Computed values

At the TPSS level, PtPdSe$_{2}$S$_{2}$(001) (P2$_{1}$/c) (5.6 Å thick) (remark: doubtful: it includes the strain energy of another functional's geometry) shows a surface energy of 0.32 J/m².

At the LDA level, ordered Ni$_{2}$Ge$_{0.5}$Si$_{0.5}$(100) (Pmn2$_{1}$) (5.6 Å thick) (remark: doubtful: it includes the strain energy of another functional's geometry) shows a surface energy of 2.32 J/m².

At the PET-OMat-S (machine-learned potential) level, ordered Hf$_{0.5}$Zr$_{0.5}$C(10-10) (R-3m) (3.8 Å thick) shows a surface energy of 2.67 J/m².

At the PBEsol level, AlNO$_{4}$(100) (P2$_{1}$) (7.8 Å thick) shows a surface energy of -0.66 J/m².

At the PBE level, the (001) surface of TaNb2C3 (Immm) (4.8 Å film) shows a surface energy of 3.14 J/m².

In the lab, CaO (Fm-3m) shows a mean surface energy of 1.31 J/m² (296 K, total surface energy, heat of solution). At the rigid-ion Morse (force field) level, the (001) surface of rock-salt CaO (Fm-3m) (14.2 Å film) shows a surface energy of 0.81 J/m².

Experiment gives Bi (phase not stated) a mean surface energy of 0.521 J/m² (512 K, in vacuum or argon). According to LDA, the (11-20) surface of rhombohedral Bi (R-3m) (9.2 Å film) has a surface energy of 0.50 J/m².

At the MACE-MPA-0 (machine-learned potential) level, PdCoOSe(11-20) (R3m) (9.5 Å thick) shows a surface energy of 0.34 J/m².

At the PBEsol level, B20 chromium monosilicide(001) (4.5 Å thick) (remark: doubtful) shows a surface energy of 2.14 J/m².

At the PBE level, CaFe$_{2}$PAs(100) (I4mm) (7.7 Å thick) (remark: doubtful: it includes the strain energy of another functional's geometry) shows a surface energy of 1.75 J/m².

According to PBEsol, zinc-blende gallium nitride(110) (F-43m) (9.6 Å thick) (remark: doubtful: it includes the strain energy of another functional's geometry) has a surface energy of 2.01 J/m².

Experimentally, CdO (Fm-3m) has a mean surface energy of 0.5 J/m² (rough surface enthalpy from heat of dissolution of powder, heat of solution calorimetry). At the PBEsol level, rock-salt cadmium oxide(110) (10.0 Å thick) shows a surface energy of 1.36 J/m².